TiF4 adsorbed on α-cristobalite SiO2(101) with 2.4 OSiMe3 and 2.4 OH per nm², coverage 0.61 per nm², intact
functional: r2SCAN+rVV10
remark: distant slab atoms move, so it may depend on the cell's size; one of several forms of this termination
deformation energy of the surface: 0.22 eV
deformation energy of the adsorbate: 0.37 eV
interaction energy of the deformed adsorbate and surface: -1.45 eV
nonlocal dispersion term of the adsorption energy: -0.35 eV
zero-point energy change on adsorption: 0.03 eV
highest harmonic wavenumber of the adsorbate: 760 cm-1

gas-phase ion-pair formation e⁻ + AlMe(OiPr) → Al(OiPr)⁺ + CH3⁻ + e⁻
functional: PBE0-D3(BJ)//ωB97X-D3(BJ)
remark: not checked against measurements
thermochemical threshold energy at 0 K: 10.02 eV

hexagonal Zr4Al3 (P6/mmm), no deviation from stoichiometry
functional: PBEsol + transition-state theory with r2SCAN vibrations
remark: the same calculation in r2SCAN missed its lab check on diffusion in compounds; leaves out a mechanism that could be faster; a lower path may exist
Arrhenius activation energy at 300 °C of the net-transport (not tracer) diffusivity of whole formula units (in the basal plane): 4.56 eV
log10 of the net-transport (not tracer) diffusivity of whole formula units in cm²/s at 100 °C (in the basal plane): -61.6
log10 of the net-transport (not tracer) diffusivity of whole formula units in cm²/s at 300 °C (in the basal plane): -40.2
log10 of the net-transport (not tracer) diffusivity of whole formula units in cm²/s at 400 °C (in the basal plane): -34.2

amorphous In-Ga-Zn oxide (In:Ga:Zn = 3:1:2), O atom (bonded to 1 In, 1 Ga and 2 Zn; 3.29 Å from the defect) at an O vacancy holding one H (charge -1; as H on metal; the missing O was bonded to 2 In and 2 Zn; nearest metals In at 1.3 Å, In at 1.7 Å, In at 2.8 Å, Zn at 3.8 Å and Ga at 3.8 Å)
functional: HSE06 on r2SCAN geometries
remark: such values missed their lab check; a learned potential made the glass; metals trap two of the electrons, and in HSE06 such forms are almost never as stable as charge +1
quadrupole coupling C_Q of ¹⁷O: 2.96 MHz

isolated neutral Sn–Pb atom pair, lowest electronic state found, unrestricted calculation
functional: scalar-relativistic LDA
remark: unlike r2SCAN's
net number of unpaired spins (0.5 Å apart): 2

H adatom on CsCl-type OsAl(110), one per surface cell, slab supercell with a 102 Å² surface area per side
functional: PBEsol + Boltzmann transport
remark: the same calculation in r2SCAN missed its lab check on pure metals; the bare face reconstructs in this cell
diffuseness 1 - p of electron scattering (share of drift momentum lost, 0 if specular): 0.647
added resistivity times thickness per surface of a thick film (averaged over current directions): 7.02 μΩ cm nm
added resistivity times thickness per surface of a thick film (current along [001]): 2.98 μΩ cm nm
added resistivity times thickness per surface of a thick film (current along [1-10]): 11.09 μΩ cm nm
diffuse-scattering cross-section per defect: 7.0 Å²
rise in resistivity times thickness over the clean surface's, scaled to one defect per nm²: 0.76 μΩ cm nm

gallium dangling bond back-bonded to three nitrogen atoms near the interface of Si3N4 on polar Al0.25Ga0.75N faces, 0.6 Å into the Al0.25Ga0.75N from interface 1, the metal face, (0001), of Al0.25Ga0.75N against Si3N4, total charge 0, reaction: Ga• + H2O → Ga-OH + H
functional: r2SCAN
remark: one path at one site in one model; the bonds that change differ from those named; a higher saddle may be missing; not checked against measurements
energy of the transition state relative to the neutral dangling bond alone and H2O in the gas: 0.58 eV

amorphous In-Ga-Zn oxide (In:Ga:Zn = 2:1:1), In atom (neighbours O at 2.03, 2.06, 2.23, 2.29, 2.31 and 2.35 Å; nearest metal Zn at 2.99 Å; 2.68 Å from the defect) at interstitial H (charge +1; as a hydroxyl; nearest metals In at 2.7 Å, In at 2.7 Å, In at 2.8 Å, In at 3.2 Å and Ga at 3.4 Å)
functional: r2SCAN
remark: not checked against measurements; a learned potential made the glass; without the cell's charged background, about 0.2 eV higher per unit of positive charge; with the core hole its sign may differ
initial-state In 1s binding-energy shift (relative to its element's mean in the defect-free film): 0.16 eV
initial-state In 1s binding-energy shift (relative to the same atom without the defect): 0.42 eV

gas-phase reaction V(NCO)4 → V(NCO)3 + NCO
functional: a collision-limit estimate on CCSD(T)//PBE0-D3(BJ)
remark: not checked against measurements; the program warned about an electronic state
log10 of an upper bound on the high-pressure rate constant in s⁻¹ (200 °C): -20.2
log10 of an upper bound on the high-pressure rate constant in s⁻¹ (300 °C): -13.4
log10 of an upper bound on the high-pressure rate constant in s⁻¹ (400 °C): -8.7

fluorosilicate glass (SiOF) with 7% F (modelled as Si36F8O68), reaction Si-F + HF → Si-F + HF of one molecule with one Si-F bond, at one 1.59 Å bond picked as typical, with the attacked Si bonded to 1 F and 3 O, and the leaving F to 1 Si
functional: r2SCAN+rVV10
remark: the glass is a bond-switching model
zero-point correction to the energy of the molecule beside the bond before it reacts (relative to the free gas and the empty glass): 0.06 eV
zero-point correction to the transition-state energy (relative to the free gas and the empty glass): 0.00 eV

Cu2O(100) with 5.6 bridging OH/nm² (model of native copper oxide), reaction Hf(NMe2)4 → Hf(NMe2)3* + NMe2* (Hf(NMe2)4 = tetrakis(dimethylamido)hafnium) at a full inhibitor layer of bis(dimethylamino)dimethylsilane (bound by SiMe2(NMe2)2 + H* → SiC4H12N* + C2H7N; 1.4 per nm²), less one molecule per cell,, lateral cell area 1.43 nm², under 10 Pa of gas
functional: transition-state theory on rev-vdW-DF2//r2SCAN+rVV10
remark: not checked against measurements; from a constrained structure, not a true saddle; in the adsorbed product the ligand only bridges to the surface; the product can fall back, so it assumes a further step that takes 1 s; with estimated vibrations
log10 of the net rate per site in s⁻¹, ignoring competing reactions (150 °C): -6.7
log10 of the net rate per site in s⁻¹, ignoring competing reactions (250 °C): -8.9
log10 of the net rate per site in s⁻¹, ignoring competing reactions (350 °C): -10.4

amorphous In-Ga oxide (In:Ga = 3:1), Ga atom (bonded to 4 O; 3.69 Å from the defect) at an O vacancy (charge +2; the missing O was bonded to 2 In and 1 Ga; nearest metals In at 2.1 Å, Ga at 2.4 Å, In at 2.8 Å, In at 3.1 Å and In at 3.5 Å)
functional: HSE06 on r2SCAN geometries
remark: such values missed their lab check; a learned potential made the glass; includes a lasting rearrangement of the glass; the sign means little, as η is near 1
quadrupole coupling C_Q of ⁷¹Ga: -12.3 MHz